baddeleyite-type HfO2, nearest-neighbor Ba_Hf–W_Hf pair, charge +1, spin 1/2, about C1 symmetry, nucleus: Ba with 8 O at 2.41 to 3.27 Å, part of the defect, 4.43 Å from the atom with the most spin by DD-PBE0 on HSE06 geometries (remark: a lower, rearranged state exists) -> quadrupole coupling constant eQV_zz/h of ¹³⁷Ba -115 MHz, N↑ − N↓ in the atom's Voronoi cell 0.022 electrons